compound  symmetry  method  result  measured
pyrochlore-type Zr2La2O7  -  r2SCAN  density 6.01 g/cm³; energy above competing phases -57 meV/atom; cohesive energy 7.36 eV/atom  density 6.05 g/cm³
Hf3SiN  No. 63  r2SCAN  density 12.13 g/cm³; energy above competing phases -6 meV/atom; cohesive energy 6.96 eV/atom; states at Fermi level 0.40 per eV per atom  -
Mg3ScY4  No. 123  r2SCAN  density 3.49 g/cm³; energy above competing phases 31 meV/atom; states at Fermi level 1.38 per eV per atom  -
Mn3Rb2Te4  No. 72  r2SCAN  density 4.60 g/cm³; energy above competing phases -56 meV/atom; cohesive energy 3.19 eV/atom  -
Y3Rh2Si3  Cmcm  r2SCAN  density 6.05 g/cm³; energy above competing phases 2 meV/atom; cohesive energy 5.71 eV/atom; states at Fermi level 0.47 per eV per atom  -
GaMg7  No. 123  r2SCAN+rVV10  density 2.33 g/cm³; energy above competing phases 51 meV/atom; cohesive energy 1.98 eV/atom; states at Fermi level 0.36 per eV per atom  -
AuAsSe  No. 29  r2SCAN+D4  density 8.23 g/cm³; energy above competing phases 17 meV/atom  -
V2SiO5  P-1  r2SCAN  density 4.21 g/cm³; energy above competing phases 19 meV/atom; cohesive energy 6.30 eV/atom  -
CrAuTe4  No. 10  r2SCAN+rVV10  density 7.59 g/cm³; energy above competing phases -23 meV/atom; cohesive energy 3.18 eV/atom; states at Fermi level 0.07 per eV per atom  -
Ba2TeCl2  No. 164  r2SCAN+rVV10  density 4.29 g/cm³; energy above competing phases 18 meV/atom; cohesive energy 4.56 eV/atom  -
Li4Ni3Ti3Sb2O16  Cm  r2SCAN+U  density 4.83 g/cm³; energy above competing phases 24 meV/atom  -
ordered Mg0.5Hg0.25Zn0.25Se  No. 121  r2SCAN+rVV10  density 5.09 g/cm³; energy above competing phases 26 meV/atom; cohesive energy 3.08 eV/atom  -